First-principles data

ZnMnCl4 (Cmcm) was studied in r2SCAN+U+rVV10, where its shear modulus equals 15 GPa and its Young's modulus equals 39 GPa.